First-principles data

bare GaN(10-10), Cl atom (bonded to Ga of the surface) of reacted Si2Cl6 (split into Cl4Si2 (on Ga and N) and 2 × Cl (on Ga)), coverage 1.01 per nm² | HSE06 ΔSCF on r2SCAN+rVV10 geometries (remark: not checked against measurements; other products may be lower) | core-level Cl 2p3/2 binding-energy shift (relative to Cl bonded to Si in gaseous Si2Cl6) -3.77 eV
bare β-Ga2O3(010), Cl atom (bonded to 2 Ga of the surface; one of 2 alike) of reacted Si2Cl6 (split into Cl4Si2 (on O) and 2 × Cl (on Ga)), coverage 0.73 per nm² | PBEsol ΔSCF on r2SCAN+rVV10 geometries (remark: not checked against measurements; the surface is metastable, as it has a lower form; other products may be lower) | core-level Cl 2p3/2 binding-energy shift (relative to Cl bonded to Si in gaseous Si2Cl6) -1.16 eV
clean α-Al2O3(0001), Cl atom (in Cl4Nb; bonded to Nb; one of 2 alike) of reacted NbCl5 (split into Cl4Nb (on Al and O) and Cl (on Al)), 0.73 nm⁻² coverage | PBEsol ΔSCF on r2SCAN+rVV10 geometries (remark: not checked against measurements; other products may be lower) | core-level Cl 2p3/2 binding-energy shift (relative to Cl bonded to Nb in gaseous NbCl5, a mean over 5 such atoms) -2.23 eV
clean amorphous HfO2 surface, Cl atom (bonded to Hf of the surface) of reacted HCl (split into Cl (on Hf) and H (on O)), 0.84 nm⁻² coverage | r2SCAN ΔSCF on r2SCAN+rVV10 geometries (remark: not checked against measurements; one small patch, and a learned potential made the glass; other products may be lower) | core-level Cl 2p3/2 binding-energy shift (relative to Cl bonded to H in gaseous HCl) -3.79 eV | initial-state part of the Cl 2p3/2 shift (relative to Cl bonded to H in gaseous HCl) -1.26 eV | final-state (screening) part of the Cl 2p3/2 shift (relative to Cl bonded to H in gaseous HCl) -2.53 eV
Cu(100) (clean surface), Cl atom (in Cl3Si; bonded to Si) of reacted SiCl4 (split into Cl3Si (on Cu) and Cl (on Cu)), 0.99 nm⁻² coverage | PBEsol ΔSCF on r2SCAN+rVV10 geometries (remark: not checked against measurements; other products may be lower) | core-level Cl 2p3/2 binding-energy shift (relative to Cl bonded to Si in gaseous SiCl4, after adding the adsorbate-free surface's work function) -2.82 eV
hydroxylated wurtzite ZnO(0001) (5.6 bridging OH/nm²), Cl atom (in AlCl2; bonded to Al, and to Zn of the surface) of reacted AlCl3 (split into AlCl2 (on O and Zn) and Cl (on Zn)), 0.92 nm⁻² coverage | PBEsol ΔSCF on r2SCAN+rVV10 geometries (remark: not checked against measurements; the slab has an unscreened polarization field; other products may be lower) | core-level Cl 2p3/2 binding-energy shift (relative to Cl bonded to Al in gaseous AlCl3) -3.67 eV
bare Ir(111), Cl atom (bonded to W; Cl-W 2.35 Å) of intact adsorbed WCl6, coverage 0.98 per nm² | r2SCAN ΔSCF on r2SCAN+rVV10 geometries (remark: not checked against measurements; at best metastable, as a reacted form is lower; a charge-transfer final state, so the main line may lie higher) | core-level Cl 2p3/2 binding-energy shift (relative to Cl bonded to W in gaseous WCl6, after adding the adsorbate-free surface's work function) -2.77 eV | final-state (screening) part of the Cl 2p3/2 shift (relative to Cl bonded to W in gaseous WCl6, after adding the adsorbate-free surface's work function) -1.93 eV
pristine GaAs (110) facet, Cl atom (bonded to Cl, and to Ga of the surface) of intact adsorbed Cl2, 0.74 nm⁻² coverage | PBEsol ΔSCF on r2SCAN+rVV10 geometries (remark: not checked against measurements; at best metastable, as a reacted form is lower; less sure, as electrons probably drifted into a level that the hole pulls down) | core-level Cl 2p3/2 binding-energy shift (relative to Cl bonded to Cl in gaseous Cl2) -4.08 eV
bare Si(100), with buckled dimers (p(2×2)), Cl atom (in ClMoO2; bonded to Mo) of reacted MoO2Cl2 (split into ClMoO2 (on Si) and Cl (on Si)), coverage 0.85 per nm² | PBEsol ΔSCF on r2SCAN+rVV10 geometries (remark: not checked against measurements; other products may be lower) | core-level Cl 2p3/2 binding-energy shift (relative to Cl bonded to Mo in gaseous MoO2Cl2) -2.73 eV
bare Si0.5Ge0.5(100), with buckled dimers (p(2×2)), Cl atom (bonded to Si of the surface) of reacted Si2Cl6 (split into Cl5Si2 (on Ge) and Cl (on Si)), coverage 0.82 per nm² | r2SCAN ΔSCF on r2SCAN+rVV10 geometries (remark: not checked against measurements; one random arrangement of the alloy; other products may be lower) | core-level Cl 2p3/2 binding-energy shift (relative to Cl bonded to Si in gaseous Si2Cl6) -2.53 eV | initial-state part of the Cl 2p3/2 shift (relative to Cl bonded to Si in gaseous Si2Cl6) -0.57 eV | final-state (screening) part of the Cl 2p3/2 shift (relative to Cl bonded to Si in gaseous Si2Cl6) -1.96 eV
hydroxylated (-111) surface of monoclinic ZrO2 with 4.5 bridging OH groups per nm², Cl atom (bonded to Ta, and to Zr of the surface) of intact adsorbed TaCl5, 0.75 nm⁻² coverage | r2SCAN ΔSCF on r2SCAN+rVV10 geometries (remark: not checked against measurements; a bond of the surface opens) | core-level Cl 2p3/2 binding-energy shift (relative to Cl bonded to Ta in gaseous TaCl5, a mean over 5 such atoms) -2.56 eV | initial-state part of the Cl 2p3/2 shift (relative to Cl bonded to Ta in gaseous TaCl5, a mean over 5 such atoms) -1.50 eV | final-state (screening) part of the Cl 2p3/2 shift (relative to Cl bonded to Ta in gaseous TaCl5, a mean over 5 such atoms) -1.06 eV
Ru(0001), with a quarter layer of O in hcp hollows (2×2), Cl atom (in Cl3Si; bonded to Si; Cl-Si 2.02 Å) of the adsorbed product of the step Si2Cl6 → SiCl3* + SiCl3* (SiCl3 = trichlorosilyl), coverage 0.99 per nm² | r2SCAN ΔSCF on r2SCAN+rVV10 geometries (remark: not checked against measurements; the product may have lower forms) | core-level Cl 2p3/2 binding-energy shift (relative to Cl bonded to Si in gaseous Si2Cl6, after adding the adsorbate-free surface's work function) -1.05 eV | initial-state part of the Cl 2p3/2 shift (relative to Cl bonded to Si in gaseous Si2Cl6, after adding the adsorbate-free surface's work function) 0.41 eV | final-state (screening) part of the Cl 2p3/2 shift (relative to Cl bonded to Si in gaseous Si2Cl6, after adding the adsorbate-free surface's work function) -1.46 eV
bare Pnma-NiSi(010) (shortest cell edge along b), Cl atom (bonded to Si, and to Ni of the surface) of intact adsorbed SiMe2Cl2, 0.89 nm⁻² coverage | PBEsol ΔSCF on r2SCAN+rVV10 geometries (remark: not checked against measurements; the thin slab distorts; the surface is metastable, as it has a lower form; at best metastable, as a reacted form is lower) | core-level Cl 2p3/2 binding-energy shift (relative to Cl bonded to Si in gaseous SiMe2Cl2, after adding the adsorbate-free surface's work function) -0.74 eV
bare Ge(100) p(2×2) surface with tilted dimers, Cl atom (bonded to Ti; one of 3 alike) of intact adsorbed TiCl4, 0.78 nm⁻² coverage | PBEsol ΔSCF on r2SCAN+rVV10 geometries (remark: not checked against measurements) | core-level Cl 2p3/2 binding-energy shift (relative to Cl bonded to Ti in gaseous TiCl4) -2.94 eV
α-cristobalite SiO2(101) with 4.9 Q³ silanols/nm², Cl atom (in Cl2H2O2W; bonded to W) of the adsorbed product of the step O-WCl3(OH)* + H2O → O-WCl2(OH)2* + HCl (earlier: WCl5 binds at O-H and loses Cl as HCl, then H2O replaces the grafted group's Cl with OH, releasing HCl), 0.61 nm⁻² coverage | HSE06 ΔSCF on r2SCAN+rVV10 geometries (remark: not checked against measurements; the product may have lower forms) | core-level Cl 2p3/2 binding-energy shift (relative to Cl bonded to H in gaseous HCl) -2.50 eV
AlN(0001) with 3/4 ML of F (1 ML = one per top-layer Al atom), Cl atom (bonded to Al, and to Al of the surface) of intact adsorbed AlMe2Cl, 1.00 nm⁻² coverage | HSE06 ΔSCF on r2SCAN+rVV10 geometries (remark: not checked against measurements; the slab has an unscreened polarization field; at best metastable, as a reacted form is lower; a bond of the surface opens) | core-level Cl 2p3/2 binding-energy shift (relative to Cl bonded to Al in gaseous AlMe2Cl) 0.91 eV
W(110) (clean surface), Cl atom (bonded to Si, and to W of the surface; one of 3 alike) of intact adsorbed SiCl4, 0.88 nm⁻² coverage | PBEsol ΔSCF on r2SCAN+rVV10 geometries (remark: not checked against measurements; at best metastable, as a reacted form is lower) | core-level Cl 2p3/2 binding-energy shift (relative to Cl bonded to Si in gaseous SiCl4, after adding the adsorbate-free surface's work function) -1.17 eV
bare anatase TiO2(101), Cl atom (bonded to Cl) of intact adsorbed Cl2, coverage 0.86 per nm² | PBEsol ΔSCF on r2SCAN+rVV10 geometries (remark: not checked against measurements; less sure, as electrons probably drifted into a level that the hole pulls down) | core-level Cl 2p3/2 binding-energy shift (relative to Cl bonded to Cl in gaseous Cl2) -1.55 eV
Co(0001) (clean surface), Cl atom (in Cl2Mo; bonded to Mo, and to Co of the surface; one of 2 alike) of the adsorbed product of the step MoCl3* → MoCl2* + Cl* (earlier: MoCl5 dissociates at its bond to Cl, then the fragment gives Cl to the face), 1.19 nm⁻² coverage | r2SCAN ΔSCF on r2SCAN+rVV10 geometries (remark: not checked against measurements; the product may have lower forms) | core-level Cl 2p3/2 binding-energy shift (relative to Cl bonded to H in gaseous HCl, after adding the adsorbate-free surface's work function) -3.78 eV | initial-state part of the Cl 2p3/2 shift (relative to Cl bonded to H in gaseous HCl, after adding the adsorbate-free surface's work function) 0.45 eV | final-state (screening) part of the Cl 2p3/2 shift (relative to Cl bonded to H in gaseous HCl, after adding the adsorbate-free surface's work function) -4.23 eV
Ni(111) (clean surface), Cl atom (bonded to 3 Ni of the surface) of the adsorbed product of the step MoO2Cl2 → MoO2Cl* + Cl*, 1.20 nm⁻² coverage | PBEsol ΔSCF on r2SCAN+rVV10 geometries (remark: not checked against measurements; the product may have lower forms) | core-level Cl 2p3/2 binding-energy shift (relative to Cl bonded to Mo in gaseous MoO2Cl2, after adding the adsorbate-free surface's work function) -2.65 eV
bare C54-phase TiSi2(001), Cl atom (bonded to Ti of the surface) of reacted SiMeCl3 (split into CH3Cl2Si (on Si and Ti) and Cl (on Ti)), 0.64 nm⁻² coverage | r2SCAN ΔSCF on r2SCAN+rVV10 geometries (remark: not checked against measurements; the thin slab distorts; the surface is metastable, as it has a lower form; other products may be lower) | core-level Cl 2p3/2 binding-energy shift (relative to Cl bonded to Si in gaseous SiMeCl3, after adding the adsorbate-free surface's work function) -4.34 eV | initial-state part of the Cl 2p3/2 shift (relative to Cl bonded to Si in gaseous SiMeCl3, after adding the adsorbate-free surface's work function) -1.48 eV | final-state (screening) part of the Cl 2p3/2 shift (relative to Cl bonded to Si in gaseous SiMeCl3, after adding the adsorbate-free surface's work function) -2.86 eV
Pd(111) (clean surface), Cl atom (bonded to Mo, and to Pd of the surface; one of 2 alike) of intact adsorbed MoO2Cl2, 0.95 nm⁻² coverage | PBEsol ΔSCF on r2SCAN+rVV10 geometries (remark: not checked against measurements; at best metastable, as a reacted form is lower) | core-level Cl 2p3/2 binding-energy shift (relative to Cl bonded to Mo in gaseous MoO2Cl2, after adding the adsorbate-free surface's work function) -2.91 eV
adsorbate-free Y2O3(111) in the bixbyite structure, Cl atom (bonded to 3 Y of the surface) of reacted HCl (split into Cl (on Y) and H (on O)), 0.52 nm⁻² coverage | r2SCAN ΔSCF on r2SCAN+rVV10 geometries (remark: not checked against measurements; other products may be lower) | core-level Cl 2p3/2 binding-energy shift (relative to Cl bonded to H in gaseous HCl) -4.01 eV | initial-state part of the Cl 2p3/2 shift (relative to Cl bonded to H in gaseous HCl) -1.55 eV | final-state (screening) part of the Cl 2p3/2 shift (relative to Cl bonded to H in gaseous HCl) -2.46 eV
adsorbate-free hexagonal La2O3(0001), Cl atom (in ClF; bonded to F, and to La of the surface) of reacted ClF3 (split into ClF (on La) and 2 × F (on La)), 0.83 nm⁻² coverage | PBEsol ΔSCF on r2SCAN+rVV10 geometries (remark: not checked against measurements; other products may be lower; a little less sure, as it converged slowly) | core-level Cl 2p3/2 binding-energy shift (relative to Cl bonded to 3 F in gaseous ClF3) -7.43 eV